Calculated properties

## lithium niobate (Pna21)
DFT-r2SCAN results
remark: with a line 71% as strong at 160 cm⁻¹
wavenumber of the most intense Raman band in the 120–400 cm⁻¹ region: 178 cm-1

## calcium metavanadate (C2/m)
DFT-r2SCAN results
remark: with a line 100% as strong at 164 cm⁻¹
wavenumber of the most intense Raman band in the 120–400 cm⁻¹ region: 259 cm-1

## RuN3F2 (P-1)
r²SCAN+rVV10 results
remark: with a line 77% as strong at 152 cm⁻¹
wavenumber of the most intense Raman band in the 120–400 cm⁻¹ region: 124 cm-1